Computed values

According to optB88-vdW//rev-vdW-DF2, SiH$_3$N(C(CH$_3$)(NCH(CH$_3$)$_2$))(CH(CH$_3$)$_2$)* → iPr-amd* + SiH$_3$* on the Co/Si-terminated CoSi$_2$(110) surface (iPr-amd: N,N'-diisopropylacetamidinate) (remark: the same calculation in rev-vdW-DF2 missed its lab check; the path may rise further; it probably has a faster way to split; only an estimate, as no saddle converged) has a transition-state energy relative to the gas-phase reactant of -0.86 eV.
At the LAK on r2SCAN geometries level, an O atom (bonded to 2 In and 1 Zn at 1.97 to 2.15 Å) in a-InGaZnO (In:Ga:Zn = 2:1:3) (non-defective cell, melt-quench realization 4) (remark: such values missed their lab check; a learned potential made the glass) shows a nuclear quadrupole coupling constant C_Q of ¹⁷O of 2.76 MHz.
At the rev-vdW-DF2 on r2SCAN+rVV10 geometries level, one Al atom on free-standing pristine monolayer 1H-WSe2, at 4% biaxial tension (remark: the same calculation in r2SCAN+rVV10 missed its lab check; at its deepest site the atom has taken the place of one W, which it pushed off) shows an adsorption energy at the most stable site, relative to the isolated atom (positive = bound) of 1.14 eV.
At the PBEsol on rescaled r2SCAN geometries level, an isolated [110] wire in vacuum, 0.42 nm in diameter, of TaC [Fm-3m] (4 atoms per unit cell, composition Ta$_2$C$_2$) shows a computed energy gap of 0.04 eV.
According to HSE06, a Pt-for-Si substitution in 3C-SiC [F-43m] (3C polytype, charge 0, spin 1, about Cs symmetry, nucleus: Pt with 4 C at 2.04 to 2.05 Å, part of the defect and with the most spin) (remark: transition-metal guests' couplings missed their lab check; the ground state is unsure; much of the isotropic part may be the PAW potential's error; the orbital term is left out, and may be large) has a smallest-magnitude principal value of the ¹⁹⁵Pt hyperfine tensor of -452 MHz, a ¹⁹⁵Pt hyperfine A-tensor eigenvalue of intermediate magnitude of -455 MHz, a largest-magnitude principal ¹⁹⁵Pt HFCC of -707 MHz and a core-polarization term of ¹⁹⁵Pt A$_{iso}$ of -355 MHz.
At the GGA-PBEsol level, the band of the rock of CH3 bonded to Si (mixed with the rock of CH3 bonded to Ru and Si; the higher in wavenumber of 2 such; one mode per cell) at the reacting site before the step SiMe3* → SiMe2* + Me* (earlier: SiMe3(NMe2) dissociates at its bond to NMe2) on bare (0001)-oriented Ru (1.0 nm² surface cell) (remark: not checked against measurements) shows an I$_{IR}$ per cell (E ⊥ surface) of 0.0 km/mol.
At the ωB97M-V/SMD//B3LYP-D4 level, the aqueous cleavage of the Ge-Si bond of Ge(OH)F2-SiH3 (a cluster model of SiGe) by water (3 further explicit waters, in pure water, associative path) (remark: this method missed its lab check; ωB97M-V's barriers for Ge and SiGe are far above those from measured etch rates) shows a gas-phase electronic term ΔE‡_gas of the Gibbs energy of activation at 25 °C of 127.7 kJ/mol, an implicit solvation contribution to the free energy barrier at 25 °C of 20.5 kJ/mol, a zero-point energy contribution to the Gibbs free energy of activation at 25 °C of -2.1 kJ/mol, a thermal enthalpy contribution to ΔG‡ at 25 °C of -2.6 kJ/mol and a −TΔS contribution to ΔG‡ at 25 °C of 51.0 kJ/mol.
According to CCSD(T)//ωB97X-D3(BJ), the abstraction reaction H + Cu(Me-amd) → H$_2$ + Cu(CH$_3$NC(CH$_3$)NCH$_2$) (gas phase) (Me-amd: N,N'-dimethylacetamidinate) (remark: the same calculation in ωB97M-V missed its lab check on activation energies; its basis overbinds saddles with such heavy atoms, so the barrier is probably too low) has a ΔH‡ (298 K, doublet path, vs. separated reactants) of -86.1 kJ/mol.